Calculated properties

compound, system, functional, remark, ground-state charge q at the p-type limit (E_F = VBM) of β-Ga2O3 [e], most stable charge state q with Fermi level at the conduction-band minimum of β-Ga2O3 [e]
single O vacancy in the near-interface region of an amorphous SiO2/(-201)-oriented β-Ga2O3 structure, "site in the amorphous SiO2 film, 0.4 Å off interface 2, bonds to 2 gallium and 1 silicon", HISS, one site in one model; shallow levels aren't counted, 2, 0.00